tetragonal TaV₂C₃ (space group No. 129) | DFT-PBEsol (remark: without LO-TO splitting) | top zone-centre optical mode 730 cm^-1
HfTi2Ag3 (space group P4/mmm) | DFT-PBEsol (remark: without LO-TO splitting) | top zone-centre optical mode 212 cm^-1
monoclinic ordered Cs₀.₅K₀.₅InO (space group No. 8) | PET-OMat-S (machine-learned potential) (remark: without LO-TO splitting) | top zone-centre optical mode 362 cm^-1
tetragonal InB₄PSb₄ (space group No. 82) | DFT-PBEsol (remark: without LO-TO splitting) | top zone-centre optical mode 644 cm^-1
tetragonal TiAu₂ (space group No. 139) | HISS (remark: without LO-TO splitting) | top zone-centre optical mode 219 cm^-1
Sr3VPO8 (space group R3m) | DFT-r2SCAN (remark: without LO-TO splitting) | top zone-centre optical mode 1033 cm^-1
tetragonal Al₃PAs₂ (space group No. 119), +1.6% biaxial strain in the (110) plane, other dimensions held | DFT-PBEsol (remark: without LO-TO splitting) | top zone-centre optical mode 410 cm^-1
L21 TiCu₂Al | PET-OMat-S (machine-learned potential) (remark: without LO-TO splitting) | top zone-centre optical mode 282 cm^-1
Ta2VN3 (space group P-62c) | DFT-PBEsol (remark: without LO-TO splitting) | top zone-centre optical mode 766 cm^-1
monoclinic N₂S₃O₂ (space group No. 15) | rVV10 (remark: without LO-TO splitting) | top zone-centre optical mode 1125 cm^-1
InAlTe2 (space group C2/m) | DFT-r2SCAN (remark: without LO-TO splitting) | top zone-centre optical mode 355 cm^-1
hexagonal BaLa (space group No. 187) | DFT-HSE06 (remark: without LO-TO splitting) | top zone-centre optical mode 88 cm^-1